Compound, Space group, Case, Theory, Remark, Result
L12 Pt3Ga, Pm-3m, -, optPBE-vdW, -, "near-Fermi-level density of states (DOS, window half-width ≈ 0.4 eV) 0.600 states/eV per atom"
MoP₂ (molybdenum diphosphide), "Cmc2₁, #36", -, DFT-r2SCAN, -, "near-Fermi-level density of states (DOS, window half-width ≈ 0.4 eV) 0.167 states/eV per atom"
Cu2AuGaSe4, I-42m, -, DFT-PBEsol, -, "near-Fermi-level density of states (DOS, window half-width ≈ 0.4 eV) 0.542 states/eV per atom"
VC, P63/mmc, -, DFT-PBEsol, -, "near-Fermi-level density of states (DOS, window half-width ≈ 0.4 eV) 0.768 states/eV per atom; maximum site-projected spin moment 0.004 μ_B; spin polarisation in the vicinity of the Fermi level 2.01 %"
PtSiGe, "P4/nmm, #129", 1:1 superlattice, SCAN, -, "near-Fermi-level density of states (DOS, window half-width ≈ 0.4 eV) 0.324 states/eV per atom"
ScTiAu₂ intermetallic, "Pmm2, #25", 1:1 superlattice, DFT-HSE06, -, "near-Fermi-level density of states (DOS, window half-width ≈ 0.4 eV) 0.450 states/eV per atom; spin polarisation in the vicinity of the Fermi level -12.18 %; Voigt–Reuss–Hill shear modulus 25.80 GPa; Young's modulus (Voigt–Reuss–Hill average) 72.19 GPa; maximum zone-centre vibrational frequency of the computational cell 218.3 cm⁻¹; maximum site-projected spin moment 0.907 μ_B"
NbPd₄ intermetallic, "I4/m, #87", -, TPSS, -, "near-Fermi-level density of states (DOS, window half-width ≈ 0.4 eV) 0.782 states/eV per atom"
Pd3Pt3Cu4, P2/c, 2 + 2 superlattice, rMS-RPBEl, -, "near-Fermi-level density of states (DOS, window half-width ≈ 0.4 eV) 0.826 states/eV per atom"
Nb₆CoRh intermetallic, "P4̄m2, #115", 2:2 superlattice, DFT-r2SCAN, -, "near-Fermi-level density of states (DOS, window half-width ≈ 0.4 eV) 0.865 states/eV per atom"
TaTiSi₄ (tantalum titanium silicide), "P2/c, #13", 2:2 superlattice, DFT-r2SCAN, -, "near-Fermi-level density of states (DOS, window half-width ≈ 0.4 eV) 0.270 states/eV per atom; Voigt–Reuss–Hill shear modulus 131.5 GPa; Young's modulus (Voigt–Reuss–Hill average) 313.6 GPa; Poisson's ratio (Voigt–Reuss–Hill average) 0.193; v_L (polycrystal) 7.204 km s⁻¹; polycrystalline transverse sound velocity 4.446 km s⁻¹"
Mo2RhNi, Pmmn, -, WC, -, "near-Fermi-level density of states (DOS, window half-width ≈ 0.4 eV) 0.741 states/eV per atom"
TiMoMgC (titanium molybdenum magnesium carbide), "P6₃mc, #186", -, AM05, -, "near-Fermi-level density of states (DOS, window half-width ≈ 0.4 eV) 0.654 states/eV per atom"
MgCo₂Zn₃SnSi, "P3m1, #156", 1:1 superlattice, TM, -, "near-Fermi-level density of states (DOS, window half-width ≈ 0.4 eV) 0.416 states/eV per atom"
AuNiO₂ (gold nickel oxide), "R3̄m, #166", -, DFT-PBEsol, -, "near-Fermi-level density of states (DOS, window half-width ≈ 0.4 eV) 0.551 states/eV per atom; spin polarisation in the vicinity of the Fermi level 48.30 %; maximum site-projected spin moment 0.671 μ_B"
Co₂AgAl intermetallic, "P4/mmm, #123", -, DFT (LDA), -, "near-Fermi-level density of states (DOS, window half-width ≈ 0.4 eV) 1.171 states/eV per atom; spin polarisation in the vicinity of the Fermi level -65.55 %; maximum site-projected spin moment 0.985 μ_B; magnetocrystalline anisotropy energy (MAE, easy axis positive) -0.114 meV per atom; E_MCA/V (easy axis positive) -1.499 MJ/m³; orbital magnetic moment μ_L of the most magnetic species 0.066 μ_B"
Fe₂Co₄AlGa intermetallic, "P4/nmm, #129", 2:2 superlattice, DFT-r2SCAN, -, "near-Fermi-level density of states (DOS, window half-width ≈ 0.4 eV) 0.415 states/eV per atom; spin polarisation in the vicinity of the Fermi level -9.08 %; maximum site-projected spin moment 2.914 μ_B"
Zn₂Sn₂Ge₂P₂BiAs, "P1, #1", 1:1 superlattice, DFT-PBEsol, -, "near-Fermi-level density of states (DOS, window half-width ≈ 0.4 eV) 0.177 states/eV per atom"
HfRh₂P₂ (hafnium rhodium phosphide), "P3̄m1, #164", -, vdW-DF, -, "near-Fermi-level density of states (DOS, window half-width ≈ 0.4 eV) 0.503 states/eV per atom"
Y₂SiGe, "Amm2, #38", 3:3 superlattice, DFT-r2SCAN, -, "near-Fermi-level density of states (DOS, window half-width ≈ 0.4 eV) 0.468 states/eV per atom"
Ba2Cu2BiAs, P-3m1, 2 + 2 superlattice, rev-vdW-DF2, -, "near-Fermi-level density of states (DOS, window half-width ≈ 0.4 eV) 0.264 states/eV per atom"
SrCuAlN, P4/nmm, -, TPSS, doubtful, "near-Fermi-level density of states (DOS, window half-width ≈ 0.4 eV) 0.295 states/eV per atom"
Ru₂SiGe, "R3̄m, #166", 2:2 superlattice, EV93, -, "near-Fermi-level density of states (DOS, window half-width ≈ 0.4 eV) 0.190 states/eV per atom"
Ba₂CaIn₂Sb₄ (barium calcium indium antimonide), "C2/m, #12", -, rMS-RPBEl, -, "near-Fermi-level density of states (DOS, window half-width ≈ 0.4 eV) 0.217 states/eV per atom"
MoRh₂Al₃ intermetallic, "P4/mmm, #123", -, DFT-r2SCAN, "doubtful: the cells may be in different spin or electronic states, so their differences needn't come from the stated change", "near-Fermi-level density of states (DOS, window half-width ≈ 0.4 eV) 0.495 states/eV per atom"
MoWCoNi intermetallic, "P4/mmm, #123", 2:2 superlattice, DFT-PBEsol, -, "near-Fermi-level density of states (DOS, window half-width ≈ 0.4 eV) 0.873 states/eV per atom; spin polarisation in the vicinity of the Fermi level 3.52 %; maximum site-projected spin moment 0.539 μ_B; magnetocrystalline anisotropy energy (MAE, easy axis positive) -0.001 meV per atom; E_MCA/V (easy axis positive) -0.007 MJ/m³; orbital magnetic moment μ_L of the most magnetic species 0.027 μ_B"
PdAuSn8, C222, 1 + 1 superlattice, mBEEF, -, "near-Fermi-level density of states (DOS, window half-width ≈ 0.4 eV) 0.397 states/eV per atom"
Ir₂GaSn intermetallic, "P6̄m2, #187", -, vdW-DF-cx, -, "near-Fermi-level density of states (DOS, window half-width ≈ 0.4 eV) 0.477 states/eV per atom"
TiNi₂SiGe, "I4mm, #107", 1:1 superlattice, DFT (LDA), -, "near-Fermi-level density of states (DOS, window half-width ≈ 0.4 eV) 0.724 states/eV per atom"
Mn₂FeAl intermetallic, "P4/mmm, #123", -, DFT-HSE06, -, "near-Fermi-level density of states (DOS, window half-width ≈ 0.4 eV) 0.386 states/eV per atom; spin polarisation in the vicinity of the Fermi level -32.72 %; maximum site-projected spin moment 3.395 μ_B"
NiAl₂ intermetallic, "Fm3̄m, #225", -, HSEsol, -, "near-Fermi-level density of states (DOS, window half-width ≈ 0.4 eV) 0.337 states/eV per atom"
CsKTl2Pb2, P4mm, -, DFT-r2SCAN, -, "near-Fermi-level density of states (DOS, window half-width ≈ 0.4 eV) 0.364 states/eV per atom"
CaLaCu₂Si₄ (calcium lanthanum copper silicide), "Amm2, #38", -, DFT (LDA), -, "near-Fermi-level density of states (DOS, window half-width ≈ 0.4 eV) 0.324 states/eV per atom"